AgBi12Ga11O48 (space group C2/m), no spin by DFT-HSE06 -> ΔHf -1.1 eV atom⁻¹
HfRu8Si7 (space group Pm-3m) by revTPSS -> ΔHf -0.8 eV atom⁻¹
Zr11Sn2N10 (space group R-3m) by DFT-r2SCAN -> ΔHf -1.7 eV atom⁻¹
DyCu4Ag (space group F-43m) by DFT-r2SCAN -> ΔHf -0.2 eV atom⁻¹
Hf15Ga5Sn4 (space group Cmcm) by DFT-r2SCAN -> ΔHf -0.5 eV atom⁻¹
Mg3Hg(SO4)4 (space group P-4m2) by DFT-r2SCAN -> ΔHf -1.8 eV atom⁻¹
Ni4Pt2P (space group P4/mmm) by DFT-r2SCAN -> ΔHf -0.2 eV atom⁻¹
TlBi3In7SbS18 (space group Pm) by HSE06+D3 -> ΔHf -0.6 eV atom⁻¹
LaPd6ThSe4S4 (space group P23) by DFT-r2SCAN -> ΔHf -1.0 eV atom⁻¹
Cd4Te2SeS (space group Pc) by r2SCAN+rVV10 -> ΔHf -0.6 eV atom⁻¹
Co3Ge2O5Cl4 (space group Cm) by r2SCAN+U+rVV10 -> ΔHf -1.4 eV atom⁻¹
CuGeAsS (space group R3m) by DFT-r2SCAN -> ΔHf -0.3 eV atom⁻¹
Ba4TiN4 (space group P-1) by r2SCANh -> ΔHf -1.0 eV atom⁻¹
Na3Sr2TaO6 (space group Fddd) by DFT-r2SCAN -> ΔHf -2.7 eV atom⁻¹
Nb3Se4 (space group P63/m) by DFT-r2SCAN -> ΔHf -1.0 eV atom⁻¹
Ba23Sr6NiO30 (space group P1) by PBE0 -> ΔHf -2.6 eV atom⁻¹